Calculated properties

formula & space group & functional & remark & formation energy [eV/atom] \\
\hline
In₂MgO₄ & Cmce & DFT (LDA) & doubtful: it includes the strain energy of another functional's geometry & -2.06 \\